Calculated properties

At the one-shot HSE06 on r2SCAN+rVV10 orbitals and geometries level, a free-standing (111) slab of polar orthorhombic (Pca21) ZrO2 with 6 cation layers (polar axis c, with 1 × (OH⁻ added on the positive face and H⁺ added on the negative face), doped with 2 N for O and 1 O vacancy per 46 Å² cell, dopants in the outermost cation layer at the polarization's positive face) (remark: not checked against measurements; includes a lasting rearrangement of the host; sensitive to the arrangement of H; the k-mesh can miss a band edge) shows an ionisation energy (polarization's positive face) of 6.63 eV, an ionisation energy (polarization's negative face) of 6.42 eV, an electron affinity (polarization's positive face) of 1.83 eV, an electron affinity (polarization's negative face) of 1.63 eV and a theoretical band gap (counting any surface states) of 4.8 eV.

At the r2SCAN+rVV10 level, a free-standing (111) slab of polar orthorhombic (Pca21) ZrO2 with 6 cation layers (polar axis along c, 1×2 supercell (92 Å²) with 2 OH⁻ adsorbed on the positive surface and 2 H⁺ on the negative surface, 2 La substituting for Zr and 1 oxygen vacancy, dopants in the outermost cation layer of the positive polar surface) (remark: not checked against measurements; sensitive to the arrangement of H; the k-mesh can miss a band edge) shows an ionisation energy (polarization's positive face) of 6.40 eV, an ionisation energy (polarization's negative face) of 6.30 eV, an electron affinity (polarization's positive face) of 2.11 eV, an electron affinity (polarization's negative face) of 2.01 eV and a theoretical band gap (counting any surface states) of 4.3 eV.